Calculated properties

Compound	Symmetry	Case	Method	Workfunction [eV]
YTi2Rh2	I4/mmm	(100) facet, slab thickness = 6.3 Å	r²SCAN+SOC	3.8
BaScSn	P4/nmm	(100) facet, slab thickness = 12.4 Å	r²SCAN	2.9